First-principles data

formula, space group, method, remark, energy of mixing from Lu2S3 and Lu2O3 in the R-3c structure [meV/atom]
Lu2SO2, #46, DFT (r2SCAN), doubtful: the cell and its end members may not have kept one structure, 54.05